Calculated properties

a parallel bilayer of MoSe2 midway between AbA BcB and AbA CaC stacking, under a vertical pressure of 2 GPa, sites lettered from the bottom, anions in capitals
functional: optB86b-vdW
remark: not checked against measurements; sensitive to the choice of valence shells
total energy (enthalpy under pressure) referenced to AbA BcB stacking: 30.17 meV per unit cell
spacing of the atomic planes bounding the van der Waals gap: 3.066 Å

parallel bilayer of H-MoTe2 midway between AbA BcB and AbA CaC stacking, at 2 GPa vertical pressure, sites listed from the bottom up, capitals for anions
functional: rev-vdW-DF2
remark: not checked against measurements; sensitive to the choice of valence shells
total energy (enthalpy under pressure) referenced to AbA BcB stacking: 41.84 meV per unit cell
spacing of the atomic planes bounding the van der Waals gap: 3.334 Å